DFT results

Crystal; Space group; System; Method; Computed band gap [eV]
HfAlNbN3; P3m1, trigonal; -; r²SCAN-L; 0.00
CaMgSi2P4; I-4; -; EV93; 1.63
MnCo15; Pm-3m, cubic; -; vdW-DF2; 0.00
LT-TiPtGe; -; +2.4% shear, axes [001] and [110]; DD-r²SCANH; 1.33